Calculated properties

r²SCAN predicts that monoclinic K3Mg3Mn2Zn7P9 in Cm has a calculated band gap of 1.0 eV.
GW (G0W0@r²SCAN) predicts that monoclinic Cs5Li3Al6TiF30 in Cm has a calculated band gap of 6.4 eV.
r²SCAN gives orthorhombic LiMg2Cr8GaC4 in Ama2 a calculated band gap of 0.0 eV.
HSE06 gives Sr3ScInSb4 in Pmn21 a calculated band gap of 1.1 eV.
HSE06 predicts that monoclinic technetium arsenide TcAs4 in Cc has a calculated band gap of 1.0 eV.
r²SCAN+U+rVV10 gives triclinic MoSeF7 in P-1 a calculated band gap of 3.3 eV.
HSE06 gives Mg10MnBi6Te2 in Pm a calculated band gap of 0.8 eV.
r²SCAN+rVV10 gives Ho2CrO2S4 in P-1 (remark: 4f levels left out) a calculated band gap of 0.6 eV.
HSE06 predicts that orthorhombic MgVSiO4 in Pnma has a calculated band gap of 3.6 eV.
HSE06 gives orthorhombic cesium cobalt oxide Cs2CoO3 in Cmcm a calculated band gap of 3.1 eV.
HSE06 predicts that tetragonal ZrGeO4 in I41/a has a calculated band gap of 5.8 eV.
r²SCAN gives Hf2TiO6 in P321 a calculated band gap of 3.7 eV.
r²SCAN+rVV10 predicts that trigonal magnesium platinum phosphide MgPtP2 in P-3m1 has a calculated band gap of 0.0 eV.
an optimally tuned hybrid with spin-orbit coupling gives orthorhombic yttrium aluminum oxide YAlO3 in Pnma a calculated band gap of 8.5 eV.
r²SCAN+rVV10 gives tetragonal indium gallium antimonide In3Ga2Sb5 in I4/mmm a calculated band gap of 0.0 eV.
HSE06 predicts that monoclinic manganese sulfide Mn3S4 in C2/m has a calculated band gap of 0.0 eV.